Simulation summary

| Formula | Symmetry | System | Functional | Remark | Highest optical phonon frequency at Γ [cm^-1] |
|---|---|---|---|---|---|
| TiMoAgCu2 | I4mm | - | MACE-MPA-0 (machine-learned potential) | without LO-TO splitting | 207 |
| Cd2PI | R3m | -0.75% biaxial strain in the (0001) plane | PBEsol | without LO-TO splitting | 300 |